First-principles data

[r2SCAN ΔSCF on r2SCAN+rVV10 geometries] Ir(111)-(2×2) with 0.25 ML of O in fcc sites, Ge atom (bonded to 4 Cl, and to O of the surface) of intact adsorbed GeCl4, adsorbate coverage of 0.98 per nm² (remark: its lab check passed, but had no case like this; a 3p hole stands in for the 3d one; at best metastable, as a reacted form is lower): Ge 3d5/2 binding energy (referenced to the Fermi level, calibrated to one measured line) = 30.77 eV
[HSE06 ΔSCF on r2SCAN+rVV10 geometries] clean Si0.5Ge0.5(100)-p(2×2) with buckled dimers, surface Ge atom (bonded to 3 Si, and to Hf of the adsorbate; 0.3 Å below the adsorbate-free surface's top heavy atom) beside intact adsorbed Hf(NMe2)4, adsorbate coverage of 0.82 per nm² (remark: its lab check passed, but had no case like this; one random arrangement of the alloy; a 3p hole stands in for the 3d one; a bond of the surface opens): Ge 3d5/2 binding energy (referenced to the vacuum level of the adsorbate-free surface, calibrated to one measured line) = 33.29 eV, germanium 3d5/2 core-electron binding energy shift (ΔCEBE) from the same level in the substrate = -0.65 eV
[PBEsol ΔSCF on r2SCAN+rVV10 geometries] adsorbate-free Co (0001) facet, Ge atom (in GeH3; bonded to 3 H, and to 3 Co of the surface) of the adsorbed product of the step GeH4 → GeH3* + H*, adsorbate coverage of 1.19 per nm² (remark: its lab check passed, but had no case like this; a 3p hole stands in for the 3d one; the product may have lower forms): Ge 3d5/2 binding energy (referenced to the Fermi level, calibrated to one measured line) = 29.22 eV
[r2SCAN ΔSCF on r2SCAN+rVV10 geometries] bare Ge(100), with buckled dimers (p(2×2)), surface Ge atom (bonded to 3 Ge, and to C of the adsorbate; 0.5 Å below the adsorbate-free surface's top heavy atom) beside intact adsorbed hexafluoroacetylacetone (enol), coverage 0.78 per nm² (remark: its lab check passed, but had no case like this; a 3p hole stands in for the 3d one): Ge 3d5/2 binding energy (referenced to the vacuum level of the adsorbate-free surface, calibrated to one measured line) = 33.79 eV, germanium 3d5/2 core-electron binding energy shift (ΔCEBE) from the same level in the substrate = -0.01 eV, Ge 3d5/2 initial-state shift vs. the substrate line = -0.15 eV, relaxation contribution to the Ge 3d5/2 chemical shift with respect to the substrate peak = 0.14 eV